DFT results

Within DFT-r2SCAN, NbMoCN (space group R3m, rhombohedral) ((0001) biaxial strain, ε = -3%) is found to have a density of states within about 0.2 eV of the Fermi energy of 0.337 states/eV per atom and a Fermi-surface average of v_F of 5.777 10⁵ m/s. When FePd (P4/mmm) is measured, the ordered moment is 2.9 μB (for Fe, neutron diffraction). Within DFT-PBE, iron palladium (space group P-6m2, hexagonal) is found to have a density of states within about 0.2 eV of the Fermi energy of 0.989 states/eV per atom, a Fermi-surface average of v_F of 3.208 10⁵ m/s, an electron spin polarization in an energy window around E_F of -71.04 % and a highest spin moment of any atom of 2.890 Bohr magnetons.